PdPt2As (Cmcm)
functional: r2SCAN
width of hyperbolic range: 0.00 eV
mean interband ε2 from 800 to 2500 nm: 31

MgTaRu₂ (No. 225)
functional: r2SCAN
states at Fermi level with spin-orbit coupling: 0.71 per eV per atom
cohesive energy with spin-orbit coupling: 5.75 eV/atom